DFT results

formula  space group  case  method  remark  result
Zr$_{2}$Sn  P4/nmm, #129  -  PET-MAD-S 1.6 (machine-learned potential)  without LO-TO splitting  ω$_{max}$(Γ) 240 cm⁻¹
Mo$_{4}$Ru$_{6}$CoNi  Cm, #8  uniaxially strained by +1.5% along [001], zero transverse strain  DFT (PBEsol)  -  density of states within about 0.4 eV of the Fermi energy 1.051 states/eV per atom; E$_{strain}$ 4.236 meV per atom; σ (uniaxial, tension positive) 6.573 GPa
NbFe2B4  Immm  -  BEEF-vdW  -  magnetization M 0.29 μ_B/atom
WMoS$_{3}$Se  -  free-standing 2D crystal, in-plane uniaxial ε = -1%, ⊥ shortest lattice translation  r2SCAN meta-GGA  -  frequency of the lowest Γ-point optical mode (negative values denote imaginary frequencies) 129.0 cm⁻¹